aqueous-phase H2O2 oxidation of the SiH2(OH)-SiH2OH cluster model of Si at its Si-Si bond, 3 further explicit waters, etchant at 1 mol/L, multistep oxidation
functional: ωB97M-V/SMD//B3LYP-D4
remark: this method missed its lab check
electronic energy of the reactant complex relative to the separated reactants: -47.4 kJ/mol
electronic energy of the first transition state relative to the separated reactants (Si-O forms and 3 H transfers): 23.8 kJ/mol
electronic energy of the first intermediate relative to the separated reactants (adduct): 22.1 kJ/mol
electronic energy of the second transition state relative to the separated reactants (2 H transfers): 25.9 kJ/mol
electronic energy of the second intermediate relative to the separated reactants (adduct): -25.4 kJ/mol
electronic energy of the third transition state relative to the separated reactants (2 Si-O bonds form, Si-Si breaks, O-O breaks and 2 H transfers): 39.4 kJ/mol

aqueous cleavage of the Si-C bond of Si(OH)3-CH=CH2 (a cluster model of a low-k film, as made or after a plasma) by HF2⁻, 3 further explicit waters, etchant at 1 mol/L, associative path
functional: ωB97M-V/SMD//B3LYP-D4
remark: this method missed its lab check
electronic energy of the reactant complex relative to the separated reactants: -56.9 kJ/mol
electronic energy of the first transition state relative to the separated reactants (Si-F forms): -10.4 kJ/mol
electronic energy of the intermediate relative to the separated reactants (adduct): -35.1 kJ/mol
electronic energy of the second transition state relative to the separated reactants (Si-C breaks and H transfer): 58.1 kJ/mol
electronic energy of the product complex relative to the separated reactants: -155.1 kJ/mol

SiH2(OH)-SiH2F + HO2⁻ reaction in water (Si–Si bond oxidation, silicon cluster model), 3 further explicit waters, etchant at 1 mol/L, multistep oxidation
functional: ωB97M-V/SMD//B3LYP-D4
remark: this method missed its lab check
electronic energy of the reactant complex relative to the separated reactants: -78.3 kJ/mol
electronic energy of the first transition state relative to the separated reactants (Si-O forms and 2 H transfers): -49.0 kJ/mol
electronic energy of the intermediate relative to the separated reactants (with the bond whole): -106.8 kJ/mol
electronic energy of the second transition state relative to the separated reactants (Si-O forms, Si-Si breaks, O-O breaks and 3 H transfers): -72.6 kJ/mol
electronic energy of the product complex relative to the separated reactants: -677.9 kJ/mol

aqueous cleavage of the Hf-O bond of HfF3-OSi(OH)3 (a cluster model of a silicate of Hf) by water, 3 further explicit waters, in pure water, hydrolysis
functional: ωB97M-V/SMD//B3LYP-D4
remark: this method missed its lab check; includes the metal's uptake of water; the metal may hold too few waters; forms with a further bridge, which can be much lower, were left out
electronic energy of the reactant complex relative to the separated reactants: -154.0 kJ/mol
electronic energy of the product complex relative to the separated reactants: -124.5 kJ/mol

the aqueous cleavage of the In-O bond of In(OH)2(H2O)-OSn(OH)3 (a cluster model of an oxide of In, Ga, Zn or Sn, such as IGZO or ITO) by HF with H3O⁺, 3 further explicit waters, etchant at 1 mol/L, its parts already together, a path on which the metal first binds the new group
functional: ωB97M-V/SMD//B3LYP-D4
remark: this method missed its lab check; includes the metal's uptake of water; the metal may hold too few waters; forms with a further bridge, which can be much lower, were left out
electronic energy of the reactant complex relative to the separated reactants: -245.0 kJ/mol
electronic energy of the first transition state relative to the separated reactants (In-F forms): -218.9 kJ/mol
electronic energy of the intermediate relative to the separated reactants (with the bond whole and a new group other than water on the metal): -272.2 kJ/mol
electronic energy of the second transition state relative to the separated reactants (In-O breaks): -210.0 kJ/mol
electronic energy of the product complex relative to the separated reactants: -233.1 kJ/mol

cleavage of the Si–C bond in Si(OH)3-CH2SiH3 (model cluster for SiC or SiCO) by aqueous OH⁻, 6 further explicit waters, etchant at 1 mol/L, associative path
functional: ωB97M-V/SMD//B3LYP-D4
remark: this method missed its lab check
electronic energy of the reactant complex relative to the separated reactants: -83.5 kJ/mol
electronic energy of the first transition state relative to the separated reactants (Si-O forms): -18.7 kJ/mol
electronic energy of the intermediate relative to the separated reactants (adduct): -56.9 kJ/mol
electronic energy of the second transition state relative to the separated reactants (Si-C breaks and H transfer): 24.3 kJ/mol
electronic energy of the product complex relative to the separated reactants: -158.5 kJ/mol

aqueous Si-C bond breaking with water as the reactant (Si(OH)3-CH(SiH3)2 cluster for SiC or SiCO), 3 further explicit waters, in pure water, associative path
functional: ωB97M-V/SMD//B3LYP-D4
remark: this method missed its lab check
electronic energy of the reactant complex relative to the separated reactants: -44.1 kJ/mol
electronic energy of the first transition state relative to the separated reactants (Si-O forms and 2 H transfers): 48.3 kJ/mol
electronic energy of the intermediate relative to the separated reactants (adduct): 38.8 kJ/mol
electronic energy of the second transition state relative to the separated reactants (Si-C breaks and 3 H transfers): 104.1 kJ/mol
electronic energy of the product complex relative to the separated reactants: -114.9 kJ/mol

Ge–H bond scission by OH⁻(aq) in the Ge(GeH3)2F-H cluster model of germanium, 3 further explicit waters, etchant at 1 mol/L, associative path
functional: ωB97M-V/SMD//B3LYP-D4
remark: this method missed its lab check
electronic energy of the reactant complex relative to the separated reactants: -28.7 kJ/mol
electronic energy of the first transition state relative to the separated reactants (Ge-O forms and 2 H transfers): -19.9 kJ/mol
electronic energy of the first intermediate relative to the separated reactants (adduct): -76.4 kJ/mol
electronic energy of the second intermediate relative to the separated reactants (with the bond broken and a new group on the center): 27.0 kJ/mol
electronic energy of the third transition state relative to the separated reactants (H transfer): 36.7 kJ/mol
electronic energy of the product complex relative to the separated reactants: -70.9 kJ/mol